DFT results

Formula & Symmetry & Case & Functional & Mean electron mass [electron masses] \\
\hline
C2H6Hg2O6S2 & C2/c, #15 & at 4.5 GPa & MS0 & 0.67 \\